{"formula": "Ir2FeSn", "sg": "Fm-3m, no. 225", "xc": "PBEsol", "volume [Å³/atom]": 15}
{"formula": "CsPbCl2Br", "sg": "P4/mmm, no. 123", "case": "-1% uniaxial strain along [100]", "xc": "PBEsol", "volume [Å³/atom]": 37}